Within r2SCAN, Cu2Pt3Y (P6/mmm, #191) is found to have a CIELAB lightness of 82, an a* (CIELAB colour) of 2, a b* of -3 and a C*ab of 4.
ordered AgGa0.5Al0.5 (R3m, #160) was studied in r2SCAN, where its CIELAB lightness equals 90, its a* (CIELAB colour) equals 1, its b* equals -1 and its C*ab equals 1.
Ga2Pd6P (P-62m, #189) was studied in r2SCAN, where its CIELAB lightness equals 81, its a* (CIELAB colour) equals -6, its b* equals 6 and its C*ab equals 8.
TiTaAlC (P63mc) was studied in r2SCAN, where its CIELAB lightness equals 71, its a* (CIELAB colour) equals 4, its b* equals -1 and its C*ab equals 4.
Sr4FeSnO8 (P4/mmm) was studied in r2SCAN+U, where its CIELAB lightness equals 44, its a* (CIELAB colour) equals 1, its b* equals -7 and its C*ab equals 7.
Cu3CaBa4O9 (Pm-3n, #223) was studied in r2SCAN, where its CIELAB lightness equals 36, its a* (CIELAB colour) equals -5, its b* equals -7 and its C*ab equals 9.
Within r2SCAN, SnZrMg (Pnma, #62) is found to have a CIELAB lightness of 75, an a* (CIELAB colour) of 2, a b* of -4 and a C*ab of 4.
Ca2Y2Au3 (R-3m) was studied in r2SCAN, where its CIELAB lightness equals 83, its a* (CIELAB colour) equals -2, its b* equals 21 and its C*ab equals 21.
PtIrKGe2 (I-4m2, #119) was studied in r2SCAN, where its CIELAB lightness equals 72, its a* (CIELAB colour) equals 1, its b* equals -5 and its C*ab equals 5.
Within r2SCAN, InAgMg3 (Pm-3m, #221) is found to have a CIELAB lightness of 91, an a* (CIELAB colour) of 0.00, a b* of -2 and a C*ab of 2.
Al4Au3NiY2 (P-4m2, #115) was studied in r2SCAN, where its CIELAB lightness equals 75, its a* (CIELAB colour) equals 5, its b* equals 2 and its C*ab equals 6.
Within r2SCAN, Pd8Mn2S (P4/mmm, #123) is found to have a CIELAB lightness of 80, an a* (CIELAB colour) of -1, a b* of -1 and a C*ab of 1.